Calculated properties

1. ScZrFeSi2 in C2/m: r2SCAN meta-GGA elastic modulus c44 94.3 GPa, elastic modulus c55 80.5 GPa, elastic modulus c66 103 GPa, elastic modulus c15 -9.4 GPa, elastic modulus c25 -0.7 GPa, elastic modulus c35 1.1 GPa
2. Ca₂MgAs₂ in Cmc2₁: r2SCAN+rVV10 elastic modulus c11 115 GPa, elastic modulus c12 32.4 GPa, elastic modulus c13 30.6 GPa, elastic modulus c22 87.9 GPa, elastic modulus c23 32.2 GPa, elastic modulus c33 57.9 GPa
3. BaCaTi2O6 in Amm2: r2SCAN meta-GGA elastic modulus c44 75.0 GPa, elastic modulus c55 82.2 GPa, elastic modulus c66 103 GPa
4. Ni3P in P42/n: r2SCAN meta-GGA elastic modulus c16 -0.3 GPa
5. Y₂BiFeO₇ in Imma: r2SCAN+U elastic modulus c11 310 GPa, elastic modulus c12 124 GPa, elastic modulus c13 112 GPa, elastic modulus c22 271 GPa, elastic modulus c23 97.7 GPa, elastic modulus c33 301 GPa
6. NiSeO₄ in C2/c: r2SCAN+U elastic modulus c46 9.0 GPa
7. Ba3Pd3Zn in C2/m: r2SCAN meta-GGA elastic modulus c46 1.2 GPa
8. Ba₃Al₄O₉ in P1̄: r2SCAN meta-GGA elastic modulus c44 34.2 GPa, elastic modulus c55 33.1 GPa, elastic modulus c66 26.8 GPa, elastic modulus c14 -2.1 GPa, elastic modulus c15 -5.8 GPa, elastic modulus c16 3.2 GPa
9. YNi₂Si in Pnma: r2SCAN meta-GGA elastic modulus c11 210 GPa, elastic modulus c12 105 GPa, elastic modulus c13 100 GPa, elastic modulus c22 236 GPa, elastic modulus c23 95.7 GPa, elastic modulus c33 200 GPa
10. LaTa₃O₉ in P2₁/m: r2SCAN meta-GGA elastic modulus c44 64.4 GPa, elastic modulus c55 107 GPa, elastic modulus c66 84.7 GPa, elastic modulus c15 -0.4 GPa, elastic modulus c25 12.1 GPa, elastic modulus c35 -3.2 GPa
11. Y₂TeO₆ in P2₁2₁2₁: r2SCAN meta-GGA elastic modulus c44 62.9 GPa, elastic modulus c55 66.8 GPa, elastic modulus c66 75.3 GPa
12. NbV2Ge6 in C222: r2SCAN meta-GGA elastic modulus c44 108 GPa, elastic modulus c55 108 GPa, elastic modulus c66 108 GPa
13. Ta₂PtSe₇ in C2/m: r2SCAN+rVV10 elastic modulus c11 35.4 GPa, elastic modulus c12 12.7 GPa, elastic modulus c13 25.9 GPa, elastic modulus c22 157 GPa, elastic modulus c23 33.6 GPa, elastic modulus c33 90.0 GPa
14. Co₂Ni₈Pd in C2/m: r2SCAN meta-GGA elastic modulus c46 -7.6 GPa
15. NiGa₂S₄ in C2: r2SCAN meta-GGA elastic modulus c11 88.6 GPa, elastic modulus c12 34.1 GPa, elastic modulus c13 26.6 GPa, elastic modulus c22 72.0 GPa, elastic modulus c23 48.2 GPa, elastic modulus c33 86.7 GPa
16. SrAg2SiSe3S in P1: r2SCAN+rVV10 elastic modulus c11 75.0 GPa, elastic modulus c12 43.8 GPa, elastic modulus c13 30.7 GPa, elastic modulus c22 92.2 GPa, elastic modulus c23 36.8 GPa, elastic modulus c33 62.4 GPa